Sr3ScRhO6 in R-3c, no. 167, neutral V_Sc, Sc-rich | r²SCAN | formation energy 9.71 eV
yttrium aluminium monoclinic in P2_1/c, no. 14, neutral V_O, site 4e at 0.43 0.24 0.62, O-rich | r²SCAN | formation energy 6.09 eV
double perovskite Sr2DyNbO6, neutral V_O, site 4e at 0.18 0.02 0.27, O-rich | r²SCAN | formation energy 6.87 eV
InGa2Sb3 in Cc, no. 9, neutral V_Ga, site 4a at 0.5 0.25 1.0, Ga-rich | r2SCAN+rVV10 | formation energy 2.06 eV
K(IF5)2(HF2) in I4/mcm, no. 140, neutral V_H, H-rich | r²SCAN | formation energy 3.97 eV
SrV2O6 in Pnma, neutral O vacancy, site 4c at 0.28 0.25 0.28, O-rich | r²SCAN | formation energy 2.91 eV
B19 MoRh, neutral V_Mo, Mo-rich | r²SCAN | formation energy 2.62 eV
SrAl2Ge2 in P-3m1, neutral Sr vacancy, Sr-rich | r²SCAN | formation energy 3.44 eV
Y2Cr2C3 in C2/m, neutral Cr vacancy, Cr-rich | r²SCAN | formation energy 2.48 eV
CoRu3 in P-6m2, no. 187, neutral V_Co, Co-rich | r²SCAN | formation energy 1.90 eV
HoTiGe in P4/nmm, no. 129, neutral V_Ti, Ti-rich | r²SCAN | formation energy 2.49 eV
NaNd(SO4)2 in P-1, neutral O vacancy, site 2i at 0.25 0.25 0.62, O-rich | r²SCAN | formation energy 2.98 eV
ZrRu3C in Pm-3m, no. 221, neutral V_Ru, Ru-rich | r²SCAN | formation energy 1.32 eV
α-zinc pyrovanadate in C2/c, no. 15, neutral Vac_O, site 8f at 0.22 0.42 0.11, O-rich | r²SCAN | formation energy 4.05 eV
V2Ru3Zn in P4/mmm, no. 123, neutral Vac_Zn, Zn-rich | r²SCAN | formation energy 2.20 eV
Zr3Ti2Ga3 in P63/mcm, neutral Ti vacancy, Ti-rich | r²SCAN | formation energy 3.12 eV
ZnC4O4·2H2O in C2/c, no. 15, neutral V_H, site 8f at 0.03 0.19 0.94, H-rich | r²SCAN | formation energy 3.16 eV
Zr3V3C in Fd-3m, neutral V vacancy, site 32e at 0.2 0.2 0.2, V-rich | r²SCAN | formation energy 1.84 eV
Y5Ge3C in P6_3/mcm, no. 193, neutral V_Y, site 4d at 1/3 2/3 0, Y-rich | r²SCAN (remark: Another defect let the crystal relax to a form that is 5 meV per atom lower, so the crystal may be unstable, though in a metal so small a gain may come from the sampling of k-points) | formation energy 1.95 eV
GeSi7O16 in P3121, neutral Ge vacancy, Ge-rich | r²SCAN | formation energy 10.94 eV
La2Mg16Ag in R3m, no. 160, neutral V_Mg, site 9b at 0.17 0.83 0.85, Mg-rich | r²SCAN | formation energy 0.97 eV
Sn6SiO8 in P63mc, neutral Si vacancy, Si-rich | r²SCAN (remark: Another defect let the crystal relax to a form that is 5 meV per atom lower, so the crystal is unstable at 0 K) | formation energy 10.52 eV
In2TeSe in P-6m2, no. 187, neutral V_Se, Se-rich | r2SCAN+rVV10 | formation energy 2.97 eV
yttrium oxide carbodiimide in P-3m1, no. 164, neutral V_C, C-rich | r²SCAN | formation energy 3.63 eV